We ran PBE0-D3(BJ) on gaseous Ge(OtBu)2 and found that its shortest center-to-ligand Ge-O distance is 1.765 Å, its r_max(Ge–O), central atom to ligand is 1.800 Å, its IAO charge on the central Ge is 0.79 e and its q_Bader(Ge), central atom is 1.27 e.